Within rigid-ion Morse (force field), Zr3Ca4O10 (I4/mmm) (remark: without LO-TO splitting) is found to have a highest phonon wavenumber at q = 0 (without LO–TO splitting) of 940 1/cm.
AsAt3 (R-3) was studied in HSE06+D3(BJ) (remark: without LO-TO splitting), where its highest phonon wavenumber at q = 0 (without LO–TO splitting) equals 191 1/cm.
Within PET-MAD-S 1.6 (machine-learned potential), Au4CaP2 (R-3m) (remark: without LO-TO splitting) is found to have a highest phonon wavenumber at q = 0 (without LO–TO splitting) of 224 1/cm.
Within r²SCAN, InBN2 (P-3m1) (remark: doubtful: it relaxed to a cell whose proportions differ from the given one's by over 8%; without LO-TO splitting) is found to have a highest phonon wavenumber at q = 0 (without LO–TO splitting) of 1606 1/cm.
CoPtGeSi3 (R3m) was studied in MACE-MPA-0 (machine-learned potential) (remark: without LO-TO splitting), where its highest phonon wavenumber at q = 0 (without LO–TO splitting) equals 359 1/cm.
HfZr2N (Immm) was studied in GGA-PBEsol (remark: without LO-TO splitting), where its highest phonon wavenumber at q = 0 (without LO–TO splitting) equals 574 1/cm.
L10 FeNi (P4/mmm) was studied in CHGNet 0.3.0 (machine-learned potential) (remark: without LO-TO splitting), where its highest phonon wavenumber at q = 0 (without LO–TO splitting) equals 155 1/cm.
Ni5PdPtFe (P4/mmm) was studied in EAM (force field) (remark: without LO-TO splitting), where its highest phonon wavenumber at q = 0 (without LO–TO splitting) equals 294 1/cm.
Within MACE-MPA-0 (machine-learned potential), CuK4Cl5 (R3m) (remark: without LO-TO splitting) is found to have a highest phonon wavenumber at q = 0 (without LO–TO splitting) of 247 1/cm.
PuSi (Pm-3m) was studied in DFT-LDA (remark: without LO-TO splitting), where its highest phonon wavenumber at q = 0 (without LO–TO splitting) equals 231 1/cm.
InNi4Ce2Si3 (P-4m2) was studied in SevenNet-l3i5 (machine-learned potential) (remark: without LO-TO splitting), where its highest phonon wavenumber at q = 0 (without LO–TO splitting) equals 373 1/cm.
Within PET-MAD-S 1.6 (machine-learned potential), VTa3C4 (Pm-3m) (remark: without LO-TO splitting) is found to have a highest phonon wavenumber at q = 0 (without LO–TO splitting) of 589 1/cm.
ordered Hg0.5Cd0.5S (R3m) (on the lattice of HgZnS2) was studied in GGA-PBEsol (remark: without LO-TO splitting), where its highest phonon wavenumber at q = 0 (without LO–TO splitting) equals 354 1/cm.
In5CuPd4 (P3m1) was studied in PET-OMat-S (machine-learned potential) (remark: without LO-TO splitting), where its highest phonon wavenumber at q = 0 (without LO–TO splitting) equals 200 1/cm.
Within PET-OMat-S (machine-learned potential), ordered Mg0.6Zn0.4Se0.4Te0.6 (Imm2) (remark: without LO-TO splitting) is found to have a highest phonon wavenumber at q = 0 (without LO–TO splitting) of 304 1/cm.
Within GGA-PBEsol, TiPo (P6_3/mmc) (remark: without LO-TO splitting) is found to have a highest phonon wavenumber at q = 0 (without LO–TO splitting) of 233 1/cm.
Ti2HfYN4 (P2/m) was studied in PET-OMat-S (machine-learned potential) (remark: without LO-TO splitting), where its highest phonon wavenumber at q = 0 (without LO–TO splitting) equals 595 1/cm.
Al2IrSr2 (C2/m) was studied in MACE-MPA-0 (machine-learned potential) (remark: without LO-TO splitting), where its highest phonon wavenumber at q = 0 (without LO–TO splitting) equals 307 1/cm.
TiMo2SiC4 (P3m1) was studied in HSE (remark: without LO-TO splitting), where its highest phonon wavenumber at q = 0 (without LO–TO splitting) equals 733 1/cm.
BiSb3As4S4 (Cm) was studied in PET-MAD-S 1.6+D3(BJ) (machine-learned potential) (remark: without LO-TO splitting), where its highest phonon wavenumber at q = 0 (without LO–TO splitting) equals 240 1/cm.
Au7Ge (Fm-3m) was studied in GGA-PBEsol (remark: without LO-TO splitting), where its highest phonon wavenumber at q = 0 (without LO–TO splitting) equals 153 1/cm.
Within CHGNet 0.3.0 (machine-learned potential), NaLaCo4O8 (F-43m) (remark: without LO-TO splitting) is found to have a highest phonon wavenumber at q = 0 (without LO–TO splitting) of 609 1/cm.
Within PET-OMat-S (machine-learned potential), Ga2B5As2Sb5 (R3m) (remark: without LO-TO splitting) is found to have a highest phonon wavenumber at q = 0 (without LO–TO splitting) of 614 1/cm.
AuK2 (P6/mmm) was studied in AM05 (remark: without LO-TO splitting), where its highest phonon wavenumber at q = 0 (without LO–TO splitting) equals 156 1/cm.